## Janus PtSSe (space group P3m1), two-dimensional crystal, 1 layer
PBE+D3(BJ) results
remark: doubtful
electron affinity (EA): 4.79 eV

## pyrite-type PtP2 (space group Pa-3), (001) surface, 11.4 Å film
DFT (PBEsol) results
ionization potential: 5.42 eV